DFT results

PBEsol gives Mn4CoNi3 in Fmm2 an average DOS within approximately ±0.4 eV of the Fermi level of 1.044 states/eV per atom and a highest spin magnetic moment among all atomic sites of 2.345 μ_B.
r2SCAN gives AlGa4Fe in #140 (uniaxial strain ∥ [110]: +3%, transverse dimensions constant) an average DOS within approximately ±0.4 eV of the Fermi level of 0.394 states/eV per atom, a spin polarisation near the Fermi level of -34.60 % and a highest spin magnetic moment among all atomic sites of 1.668 μ_B.